Computed values

Formula & System & Theory & Remark & Segregation energy from its most stable site in bulk Ru (negative if bound) (most stable site) [eV] \\
\hline
C at a (10-11)[1-210] STGB in hcp Ru & segregant areal density 1.52 nm^-2 & RPBE & the same calculation in r2SCAN missed its lab check & -0.38 \\